Relaxed structures from a DFT study of Ca on Ga's site next to Fe on Ga's site in Ga2O3 (C2/m); on the Ga site with 6 O at a mean 2.00 Å and the Ga site with 6 O at a mean 2.00 Å

They can include metastable forms, forms that only their symmetry keeps from distorting, and reference structures, such as a clean host or a free molecule. Many lattices were held, and may come from another functional. Learned potentials proposed many of the starting structures, and made any amorphous part.

A supercell with the defect (1 Ca, 1 Fe, 66 Ga and 102 O atoms, charge -1, net moment 5 μB), relaxed in HSE06:
170
Lattice="-3.3507 -4.5598 -11.2842 -1.3888 -12.1593 5.641 -10.8679 6.0797 -5.6454" pbc="T T T"
Ga -13.491 1.513 -15.257
O -13.068 -4.563 -13.496
O -13.051 -1.515 -13.49
O -13.041 1.52 -13.478
Ga -10.183 -3.054 -12.951
Ga -10.28 -0.035 -12.983
O -9.202 -4.576 -12.656
O -9.221 -1.52 -12.675
Ga -13.411 -6.088 -12.346
Ga -13.405 -3.039 -12.335
Ga -13.421 -0.001 -12.319
O -11.531 -6.079 -11.667
O -11.528 -3.049 -11.653
O -5.377 -4.58 -11.641
O -11.557 -0.03 -11.625
O -13.579 -7.6 -10.944
O -7.443 -6.092 -10.917
O -13.586 -4.56 -10.932
O -7.446 -3.084 -10.916
O -13.586 -1.524 -10.921
Ga -11.7 -7.585 -10.267
Ga -11.676 -10.648 -10.241
Ga -5.531 -6.075 -10.243
Ga -11.699 -4.551 -10.248
Ga -5.533 -3.041 -10.236
Ga -11.698 -1.517 -10.234
Ga -11.665 1.52 -10.24
O -9.801 -7.57 -9.972
O -9.757 -10.648 -9.852
O -3.617 -6.078 -9.911
O -9.791 -4.551 -9.926
O -9.796 -1.53 -9.905
O -9.741 1.517 -9.931
Ga -8.793 -9.081 -9.687
Ga -8.796 -6.067 -9.632
Ga -8.79 -3.04 -9.628
Ga -8.776 -0.025 -9.625
O -12.077 -12.192 -9.128
O -12.083 -9.098 -9.14
O -5.842 -7.583 -9.09
O -12.05 -6.067 -9.097
O -5.876 -4.56 -9.081
O -12.049 -3.037 -9.085
O -5.85 -1.543 -9.058
O -12.025 0.009 -9.074
O -12.017 3.034 -9.075
O -8.197 -12.422 -7.968
O -8.204 -8.871 -7.998
O -8.332 -5.999 -7.869
O -8.335 -3.02 -7.853
O -8.342 -0.002 -7.844
Ga -11.691 -9.095 -7.351
Ga -5.402 -10.641 -7.274
Ga -5.437 -7.593 -7.306
Ga -11.591 -6.069 -7.321
Ga -5.44 -4.555 -7.307
Ga -11.581 -3.035 -7.314
Ga -5.427 -1.519 -7.29
Ga -11.572 0.001 -7.302
Ga -11.561 3.039 -7.304
O -10.826 -10.639 -7.093
O -10.639 -7.608 -7.055
O -4.437 -12.182 -7.032
O -4.43 -9.104 -7.03
O -4.444 -6.069 -7.02
O -10.597 -4.553 -7.029
O -4.446 -3.042 -6.997
O -10.59 -1.52 -7.018
O -10.581 1.516 -7.019
O -10.575 4.558 -7.019
Ca -8.693 -10.647 -6.771
Ga -8.668 -13.725 -6.688
Fe -8.673 -7.572 -6.72
Ga -8.679 -4.531 -6.683
Ga -2.554 -3.04 -6.666
Ga -8.675 -1.513 -6.691
Ga -8.673 1.518 -6.699
O -6.747 -13.733 -5.989
O -12.95 -9.091 -5.979
O -6.727 -7.559 -5.983
O -12.916 -6.068 -6.006
O -6.77 -4.535 -6.01
O -6.776 -1.518 -6.005
O -6.788 1.509 -6.012
O -6.609 -10.643 -5.888
O -8.826 -6.009 -5.275
O -2.705 -4.556 -5.271
O -8.838 -3.025 -5.285
O -2.718 -1.503 -5.264
O -8.837 -0.007 -5.282
O -8.84 3.024 -5.293
O -8.803 -12.34 -5.207
O -8.799 -8.966 -5.196
Ga -6.932 -12.167 -4.586
Ga -6.934 -9.119 -4.584
Ga -13.08 -7.597 -4.589
Ga -6.935 -6.079 -4.605
Ga -6.939 -3.041 -4.604
Ga -6.95 -0.008 -4.598
Ga -6.96 3.016 -4.614
O -5.003 -15.215 -4.258
O -11.173 -7.589 -4.27
O -5.02 -6.063 -4.26
O -11.158 -4.564 -4.284
O -5.029 -3.034 -4.264
O -11.159 -1.519 -4.278
O -5.045 -0.003 -4.264
O -11.15 1.518 -4.276
O -5.012 -12.181 -4.23
O -5.02 -9.11 -4.227
Ga -4.024 -13.693 -3.969
Ga -4.051 -10.643 -3.979
Ga -10.163 -9.1 -3.98
Ga -4.047 -7.59 -3.972
Ga -10.165 -6.079 -3.994
Ga -4.036 -4.549 -3.976
Ga -10.18 -3.043 -3.988
Ga -4.051 -1.513 -3.968
Ga -10.171 -0.003 -3.984
Ga -10.163 3.036 -3.978
O -7.305 -10.646 -3.415
O -7.244 -7.575 -3.421
O -7.272 -4.555 -3.444
O -7.292 -1.528 -3.442
O -7.306 1.502 -3.439
O -3.572 -13.686 -2.19
O -3.583 -10.641 -2.201
O -9.725 -9.118 -2.201
O -3.571 -7.59 -2.204
O -9.712 -6.085 -2.219
O -3.568 -4.56 -2.209
O -9.703 -3.049 -2.22
O -3.582 -1.534 -2.2
O -3.602 1.456 -2.197
Ga -6.826 -10.636 -1.656
Ga -6.811 -7.593 -1.656
Ga -6.823 -4.563 -1.676
Ga -6.834 -1.533 -1.669
O -5.837 -12.154 -1.354
O -5.831 -9.119 -1.371
O -11.961 -4.567 -1.385
O -5.832 -3.045 -1.388
O -5.829 -6.071 -1.343
Ga -3.92 -9.118 -1.051
Ga -10.052 -7.598 -1.054
Ga -10.054 -4.568 -1.061
Ga -3.931 -12.155 -1.039
Ga -3.913 -6.078 -1.049
Ga -3.916 -3.048 -1.049
Ga -3.934 -0.027 -1.029
O -2.042 -9.118 -0.369
O -8.159 -7.596 -0.373
O -8.16 -4.571 -0.383
O -2.029 -3.039 -0.364
O -2.032 -6.076 -0.349
O -4.087 -7.598 0.345
O -10.216 -6.087 0.344
O -4.08 -4.556 0.336
O -4.097 -10.633 0.375
Ga -2.201 -10.645 1.042
Ga -2.208 -7.599 1.063
Ga -2.198 -4.559 1.064
O -6.451 -9.153 1.323
Ga -5.432 -7.654 1.633
Ga -5.439 -10.645 1.674
O -2.551 -12.16 2.21
O -2.499 -9.135 2.192
O -2.534 -6.077 2.228
Ga -2.085 -12.163 3.981
Ga -2.099 -9.13 3.975
